Calculated properties

With r2SCAN+U, we obtain for the (001) surface plane of BaTi4O9 (barium tetratitanate) (Pmmn, orthorhombic) a surface formation energy of 0.63 J m-2.
With r²SCAN, we obtain for the (01-15) surface plane of Sr3(BO3)2 (strontium orthoborate) (R-3c, rhombohedral) a surface formation energy of 0.80 J m-2.